First-principles data

Crystal & Symmetry & Case & Functional & Result \\
\hline
ZnPtPd & Pm & (10-1) slab, Zn-terminated, with Pd, Zn and Pt beneath and, on the other side, Pd-terminated, with Pt beneath & DFT-r2SCAN & average surface formation energy 1.64 J m⁻²; mean direction-averaged surface stress (tensile positive) 2.3 N/m \\
Au2Gd5Sb & I4/mcm & (110) slab, Gd2Sb2-terminated, with 2 Gd beneath and, on the other side, terminated by 2 Gd, with Au beneath & DFT-r2SCAN & average surface formation energy 1.10 J m⁻²; mean direction-averaged surface stress (tensile positive) 1.5 N/m \\
BiMnSnO6 & P42nm & (210) surface, ending in O over O, O (out of BiMnSnO2) and BiMnSn and, on the other side, ending in 4 O over O, BiMnSnO (out of BiMnSnO2) and 3 O & DFT-r2SCAN & average surface formation energy 0.85 J m⁻²; mean direction-averaged surface stress (tensile positive) 1.1 N/m \\
V2PdPt3 & Pmm2 & (001) surface, ending in Pt over V, Pt and Pt and, on the other side, ending in Pd over V & DFT-r2SCAN & average surface formation energy 2.11 J m⁻²; mean direction-averaged surface stress (tensile positive) 2.8 N/m \\
Ga4CuNiSc2 & Amm2 & (102) slab, Sc-terminated, with Ga beneath & DFT-r2SCAN & average surface formation energy 1.48 J m⁻²; mean direction-averaged surface stress (tensile positive) 2.1 N/m \\
Ni9ZnO10 & P-1 & (110) slab, Ni5O5-terminated, with ZnNi4O5 beneath and, on the other side, ZnNi4O5-terminated, with Ni5O5 beneath & r2SCAN+U & average surface formation energy 1.10 J m⁻²; unoccupied surface-state position below the conduction band edge 0.40 eV; mean direction-averaged surface stress (tensile positive) 3.6 N/m \\
SnCu3O4 & Cm & (100) slab, terminated by 3 O, with CuO beneath and, on the other side, Sn-terminated, with 2 Cu beneath & DFT-r2SCAN & average surface formation energy 0.38 J m⁻²; mean direction-averaged surface stress (tensile positive) 2.1 N/m \\
CuO & P42/mmc & (201) surface, ending in Cu over O and, on the other side, ending in O over Cu & DFT-r2SCAN & average surface formation energy 1.07 J m⁻²; mean direction-averaged surface stress (tensile positive) 2.0 N/m \\